Simulation summary

compound, case, method, eQV_zz/h (⁶⁷Zn) [MHz], Voronoi spin population of the atom [electrons]
wurtzite ZnO, "complex of F incorporated on the O sublattice and N incorporated on the O sublattice, charge +1, spin 1/2, about Cs symmetry, nucleus: Zn with 3 O at 1.95 to 1.97 Å and 1 N at 2.03 Å, 2.03 Å from the atom with the most spin, mean of 2 alike", DD-PBE0 on HSE06 geometries, 14.0, 0.054